Simulation summary

Formula & Case & Theory & Remark & Result \\
\hline
hydroxylated (101) face of α-cristobalite (SiO₂) bearing 4.9 Q³ silanols per nm² & etch step (*NH)SiF3 + HCl(g) → *NH2 + SiClF3(g) (HCl breaking the last Si-N back bond), 1.63 nm² cell & HSE06-D3(BJ)//r2SCAN+rVV10 & not checked against measurements; the reference surface relaxed to a lower form & adsorption energy E_ads before reaction (negative = exothermic) -0.41 eV; reaction energy from separated reactants to separated products 0.04 eV; relative energy of the adsorbed product state (separated reactants = 0) -0.28 eV; desorption energy of the gas-phase product 0.32 eV \\
Ge(110), with one H on each top Ge atom & etch step (*Ge)(*GeH)GeCl2 + HCl(g) → (*Ge)GeCl3 + *GeH2 (HCl breaking the Ge-Ge chain bond; once the site has reacted with 1 HCl), 1.36 nm² cell & RPBE//r2SCAN+rVV10 & not checked against measurements & adsorption energy E_ads before reaction (negative = exothermic) -0.01 eV; energy of reaction from isolated reactants to product at the most favorable site sampled 1.16 eV \\